We ran HSE06-D3(BJ)//r2SCAN+rVV10 on the reaction Co(C5H5)* + H2 → CoH* + CpH on O-Co(C₅H₅)*-modified a-HfO₂ (6.7 OH per square nanometre), the chemisorbed product of O-H* + CoCp2 → O-Co(C₅H₅)* + CpH (1.19 nm² cell) (remark: not checked against measurements; a spin crossing wasn't calculated; its electronic state is in doubt; one patch of a glass that a learned potential made; the precursor's own reaction is doubtful; the reference surface relaxed to a lower form) and found that its energy of the transition state with respect to the separated reactants is 1.59 eV.